DFT results

formula & system & theory & remark & effective U of the defect [eV] \\
\hline
interstitial O in amorphous InGaZnO4 & at a site where it rests at charge 0 as a peroxide ion, with O bonded to Zn at 1.95 Å, Zn at 2.06 Å, and O bonded to Ga at 1.90 Å, In at 2.32 Å & HSE06 & a learned potential made the glass; not checked against measurements, and a related check on crystals missed; a single hole may be bound too weakly; one site in one model & -1.60 \\